Simulation summary

zinc blende BP, arsenic substituting for boron (AsB), charge +1, 1 unpaired electron
functional: GGA-PBEsol
remark: from a small supercell, whose images affect the defect strongly
d_As–P (3 nearest P): 2.25 angstrom
As–P bond-stretching force constant (3 nearest P neighbours): 10.8 eV/Å²
distance between As and its 4th closest P neighbour: 2.26 angstrom
bond-stretching force constant k between As and its 4th closest P atom: 11.6 eV/Å²

zinc blende GaP, arsenic substituting for gallium (AsGa), neutral
functional: r²SCAN
d_As–P (4 nearest P): 2.51 angstrom
As–P bond-stretching force constant (4 nearest P neighbours): 3.7 eV/Å²